Calculated properties

With PBEsol, we obtain for orthorhombic Ru₅Ni₃ (#65) a V/N of 12.3 Å³/atom.

With r2SCAN+D4, we obtain for tetragonal Cs₂SeCl₂Br₄ (#139) a V/N of 33.4 Å³/atom.

With PBEsol, we obtain for rhombohedral H₆NiO₃F₃ (#160) (remark: doubtful) a V/N of 8.1 Å³/atom.

Calculations on rhombohedral ordered Cd₀.₇₅Hg₀.₂₅Se (#160) with PBEsol yield a V/N of 28.4 Å³/atom.

With PBEsol, we obtain for monoclinic ZrMoWO₈ (#8) (P = 3 GPa) a V/N of 13.4 Å³/atom.

With PET-OMAD-S+D3(BJ) (machine-learned potential), we obtain for rhombohedral TiSnPtS₆ (#146) (remark: doubtful: it relaxed to a cell whose proportions differ from the given one's by over 8%) a V/N of 18.4 Å³/atom.

With PBEsol, we obtain for rhombohedral HgBe₄S₂Te₃ (#160) a V/N of 20.8 Å³/atom.

Calculations on Ti2CoAl (I4/mmm) with PET-OMat-S (machine-learned potential) yield a V/N of 14.5 Å³/atom.